Computed values

interstitial H defect near the a-SiO2/β-Ga2O3 interface with (-201) orientation, 5.2 Å into the β-Ga2O3 from interface 1, bonded to 1 O at charge +1, bonded to 1 Ga at charge -1 / TASK (remark: one site in one model; shallow levels aren't counted; its depth differs with its charge) / favoured charge state q at E_F = E_VBM of β-Ga2O3 1 e / lowest-formation-energy charge state, E_F at CBM of β-Ga2O3 -1 e